Experimentally, MnFe2O4 (Fd-3m) has a linear thermal expansion coefficient of 12.5 10⁻⁶/K (spinel, mean value). r2SCAN+U+rVV10 gives spinel MnFe2O4 an average linear thermal expansion coefficient at room temperature from r2SCAN+U in the full quasi-harmonic approximation of 6.1 10⁻⁶/K and an absolute ratio of negative- to positive-Grüneisen mode contributions to thermal expansion at room temperature, calculated with r²SCAN+U of 8 %.